First-principles data

With CCSD(T)//ωB97X-D3(BJ), we obtain for the reaction YCl3(OH2)(g) + e⁻ → YCl2(OH2)⁺(g) + Cl(g) + 2e⁻ (remark: not checked against measurements) a thermochemical threshold energy at 0 K of 11.30 eV.

Calculations on the gas-phase dissociative ionization e⁻ + SiH3(OSiMe3) → SiH2(OSiMe3) + H⁺ + 2 e⁻ with B2GP-PLYP-D3(BJ)//ωB97X-D3(BJ) (remark: not checked against measurements) yield a thermochemical threshold energy at 0 K of 17.43 eV.

With ωB97M-V//ωB97X-D3(BJ), we obtain for the GeCl⁺ + OH⁻ channel in the electron-impact ion-pair dissociation of gas-phase GeCl(OH) (remark: not checked against measurements) a thermochemical threshold energy at 0 K of 10.04 eV.

Calculations on the gas-phase dissociative electron attachment e⁻ + Ge(NMe2) → Ge + NMe2⁻ with B2GP-PLYP-D3(BJ)//ωB97X-D3(BJ) (remark: not checked against measurements; an atom's spin-orbit lowering may be too small) yield a thermochemical threshold energy at 0 K of 2.81 eV.

Calculations on the gas-phase dissociative electron attachment e⁻ + ZnEt(NHtBu) → ZnEt⁻ + NHtBu with r²SCAN-D4//ωB97X-D3(BJ) (remark: not checked against measurements) yield a thermochemical threshold energy at 0 K of 2.43 eV.

Calculations on the gas-phase dissociative ionization e⁻ + TaF5(thf) → TaF4(thf)⁺ + F + 2 e⁻ (thf: tetrahydrofuran) with PBE0-D3(BJ)//ωB97X-D3(BJ) (remark: not checked against measurements) yield a thermochemical threshold energy at 0 K of 12.16 eV.

Calculations on the gas-phase ion-pair formation e⁻ + MgH(vinyl) → Mg(vinyl)⁺ + H⁻ + e⁻ with r²SCAN-D4//ωB97X-D3(BJ) (remark: not checked against measurements) yield a thermochemical threshold energy at 0 K of 8.95 eV.

Calculations on the gas-phase dissociative ionization e⁻ + Ir(OMe)3 → Ir(OMe)2⁺ + OCH3 + 2 e⁻ with B2GP-PLYP-D3(BJ)//ωB97X-D3(BJ) (remark: not checked against measurements) yield a thermochemical threshold energy at 0 K of 9.96 eV.

Calculations on the electron-attachment-induced fragmentation of vapor-phase CoOF into CoF⁻ and neutral O with ωB97M-V//ωB97X-D3(BJ) (remark: not checked against measurements; unsure, as CCSD(T) disagrees) yield a thermochemical threshold energy at 0 K of 2.70 eV.

With B2GP-PLYP-D3(BJ)//ωB97X-D3(BJ), we obtain for the gas-phase dissociative electron attachment e⁻ + InBr3(NCMe) → InBr3⁻ + MeCN (NCMe: acetonitrile) (remark: not checked against measurements) a thermochemical threshold energy at 0 K of -1.52 eV.

With r²SCAN-D4//ωB97X-D3(BJ), we obtain for the gas-phase dissociative electron attachment e⁻ + InMeEt → InEt + CH3⁻ (remark: not checked against measurements) a thermochemical threshold energy at 0 K of 1.27 eV.

Calculations on the reaction ZrF4(CO)(g) + e⁻ → ZrF3(CO)⁺(g) + F(g) + 2e⁻ with r²SCAN-D4//ωB97X-D3(BJ) (remark: not checked against measurements) yield a thermochemical threshold energy at 0 K of 13.59 eV.